LaY3Ni8 (#8), neutral Ni vacancy defect (v_Ni) (site 1 of 4), 36-atom cell, from the pure elements | PBEsol | formation energy: 1.73 eV
BaNCOI (#62), (001) surface plane, 17.7 Å film | WC (remark: doubtful: it includes the strain energy of another functional's geometry) | surface energy: 0.28 J/m²
YFeF6 (Fm-3m), (001) surface, 8.2 Å film | r²SCAN | largest spin moment on one atom: 4.029 μB
Ti4Pd4Au3 (#139) | GAM | calculated band gap: 0.00 eV
Ca6Au5Cu (#12), neutral Cu on the Au site (Cu_Au) (site 3 of 3), 36-atom cell | r²SCAN | density of states within about 0.4 eV of the Fermi level: 0.629 states/eV per atom
PtAgCu5Al (#160), (11-20) surface plane, 10.4 Å film | MS-B86bl | work function: 4.66 eV
ScSbO4 (#15), N on the O site (N_O) (next to 2 Sb and 1 Sc), 1 in 16 | LDA | net spin moment of the cell: 1 μB | largest spin moment on one atom: 0.500 μB
Pt5Al3 (#55) | AM05 | density of states within about 0.4 eV of the Fermi level: 0.293 states/eV per atom
Ca2MgO3 (P-3m1), (11-20) surface, 9.7 Å film | rev-vdW-DF2 | electron affinity: 1.99 eV
Cu2HgSiS4 (Pmn21), Cr substituting for Si, 1 in 4 | SOGGA11 (remark: doubtful: it includes the strain energy of another functional's geometry) | substitution energy: 0.46 eV
Y2ScIn3Se6 (#12), (010) surface plane, 18.0 Å film | MS1 | electron affinity: 2.84 eV
Au3Ag2In (#10), (001) surface plane, 19.2 Å film | PBEsol | density of states within about 0.2 eV of the Fermi level: 0.307 states/eV per atom
TaRuFeAl (F-43m), Co substituting for Fe, 1 in 8 | HSE06 | calculated gap between filled and empty levels: 0.000 eV | net spin moment of the cell: 1 μB | largest spin moment on one atom: 1.498 μB
KGaSe2 (#15), (001) surface plane, 21.4 Å film | r²SCAN | electron affinity: 2.61 eV
W2TiMoSe8 (#8), Nb on the W site (Nb_W) (site 2 of 2), 1 in 4 | HSE06+D3(BJ) | density of states within about 0.4 eV of the Fermi level: 0.291 states/eV per atom
Nb2W8Mo (#12), (001) surface plane, 13.7 Å film | PBEsol | work function: 4.02 eV
Y4TaN5 (I4), (110) surface, 10.5 Å film | HSE06 (remark: doubtful: it includes the strain energy of another functional's geometry) | surface energy: 1.83 J/m²
K2HTiF7 (#11), Bi on the Ti site (Bi_Ti), 1 in 4 | LDA (remark: doubtful: it includes the strain energy of another functional's geometry) | substitution energy: 8.69 eV
MgAuSb (#216), (110) surface plane, 6.8 Å film | r2SCAN+D3(BJ) | surface energy: 0.91 J/m²
Nb3Se4 (#176) | GFN1-xTB (tight binding) | density of states within about 0.4 eV of the Fermi level: 0.986 states/eV per atom
LaPtRhGe2, (100) film, about 8 Å thick (on the ordered crystal's own axes), with Ni for the outermost Pt | HSE06 | calculated band gap: 0.00 eV
Sn2GeTe4 (#12) | LDA | volume: 29.9 Å³ per atom
ordered Nb3Te0.5S0.5 (#200) | PBEsol | bulk modulus: 179 GPa
ordered ZrBr0.5Cl2.5 (#38), Se on the Cl site (Se_Cl) (site 1 of 3), 1 in 20 | r2SCAN+D3(BJ) (remark: doubtful: a missing or small moment may come from starting with too little spin, or none) | calculated gap between filled and empty levels: 0.000 eV